Task: estimate the DFT-PBE result for hexagonal intermetallic MnNiAl (space group No. 194) (under uniaxial strain of +2% in the [11̄00] direction, other dimensions fixed).
Answer: mean distance to the nearest neighbour 2.459 Å, shortest distance from Ni to its first shell of neighbours 2.405 Å and longest distance from Ni to its first shell of neighbours 2.767 Å

Q: What does DFT-PBE give for tetragonal intermetallic Pt₂Bi (space group No. 129) (lattice parameters set to Pt₂Sb values)?
A: The mean distance to the nearest neighbour is 2.748 Å and the mean distance from the Bi site to its 9 nearest neighbours is 2.956 Å.

Task: estimate the DFT-PBEsol result for cubic magnesium monosulfide (space group No. 225) (lattice parameters set to MgSe values).
Answer: mean distance to the nearest neighbour 2.725 Å and mean distance from the S site to its 6 nearest neighbours 2.725 Å

Task: estimate the DFT-PBEsol result for monoclinic hexaindium heptasulfide (space group No. 11) (lattice parameters set to In₆Se₇ values).
Answer: mean distance to the nearest neighbour 2.624 Å and mean distance from the S site to its first shell of neighbours 2.712 Å

Task: estimate the PBE+D3(BJ) result for 2H-tungsten(IV) selenide ((0001)-plane biaxial strain: -3%, cell clamped out of plane).
Answer: mean distance to the nearest neighbour 2.518 Å, shortest distance from Se to its first shell of neighbours 2.518 Å and longest distance from Se to its first shell of neighbours 2.518 Å

Task: estimate the DFT-PBEsol result for trigonal Mg1 Pb2 Se2 Te1 (space group No. 164) (under uniaxial strain of +2.4% in the [0001] direction, other dimensions fixed).
Answer: mean distance to the nearest neighbour 2.984 Å, shortest distance from Pb to its first shell of neighbours 3.088 Å and longest distance from Pb to its first shell of neighbours 3.195 Å

Q: What does DFT-PBE give for trigonal C2 Nb1 Si1 (space group No. 156) ((0001)-plane biaxial strain: +1.6%, cell clamped out of plane)?
A: The mean distance to the nearest neighbour is 1.988 Å, the shortest distance from C to its first shell of neighbours is 1.909 Å and the longest distance from C to its first shell of neighbours is 2.176 Å.

Q: What does DFT-PBE give for orthorhombic Ge1 Pb3 Sn2 (space group No. 44) (strained +3% in shear between [100] and [010])?
A: The mean distance to the nearest neighbour is 2.870 Å, the shortest distance from Ge to its first shell of neighbours is 2.768 Å and the longest distance from Ge to its first shell of neighbours is 2.837 Å.

Task: estimate the DFT-PBE result for wurtzite zinc monosulfide (space group No. 186) (under uniaxial strain of +3% in the [11̄00] direction, other dimensions fixed).
Answer: mean distance to the nearest neighbour 2.378 Å, shortest distance from Zn to its first shell of neighbours 2.378 Å and longest distance from Zn to its first shell of neighbours 2.394 Å

Task: estimate the DFT-PBE result for tetragonal chromium niobium nitride (Cr₃NbN₄) (space group No. 123) (lattice parameters set to Ti₃NbN₄ values) (remark: doubtful).
Answer: mean distance to the nearest neighbour 2.063 Å

Q: What does DFT-r2SCAN give for Al2AsN (space group Cm) (+1% biaxial strain in the (010) plane, other dimensions held)?
A: The mean distance to the nearest neighbour is 2.063 Å, the shortest distance from N to its first shell of neighbours is 1.894 Å and the longest distance from N to its first shell of neighbours is 2.077 Å.

Task: estimate the DFT-PBEsol result for orthorhombic lanthanum orthotantalate (space group No. 31) (lattice parameters set to LuTaO₄ values).
Answer: mean distance to the nearest neighbour 1.953 Å and mean distance from the La site to its 5 nearest neighbours 2.323 Å